First-principles data

compound & symmetry & method & result \\
\hline
Na$_6$MgSi$_8$ & Pa$\bar{3}$, #205 & HSE & computed smallest direct gap 2.34 eV \\
Be$_3$AlN$_3$ & P6$_3$/mmc, #194 & HSE & computed band-gap energy 5.45 eV \\
ThCo$_3$ & Cmcm, #63 & r²SCAN & ΔE$_f$ 0.06 eV per atom \\
Ti2WO7 & P21/c & r2SCAN+rVV10 & computed smallest direct gap 2.63 eV \\
Zn$_2$BeO$_3$ & Cc, #9 & r²SCAN & ΔE$_f$ -2.04 eV per atom \\
Pt$_2$SnVSe$_6$ & P1, #1 & r2SCAN+rVV10 & maximum local magnetic moment 1.49 Bohr magnetons; μ$_{0M}$ 0.00 T; magnitude of the spin polarization at the Fermi level 0.00 %; ferromagnetic stabilization energy relative to the lowest competing magnetic order -19 meV per magnetic atom \\
CoNi$_2$ & Pnma, #62 & r²SCAN & maximum local magnetic moment 1.99 Bohr magnetons; μ$_{0M}$ 1.21 T; magnitude of the spin polarization at the Fermi level 73 %; ferromagnetic stabilization energy relative to the lowest competing magnetic order 57 meV per magnetic atom \\
CuFeTaO$_4$F$_2$ & Pna2$_1$, #33 & r2SCAN+U & maximum local magnetic moment 3.90 Bohr magnetons; μ$_{0M}$ 0.00 T; ferromagnetic stabilization energy relative to the lowest competing magnetic order -45 meV per magnetic atom \\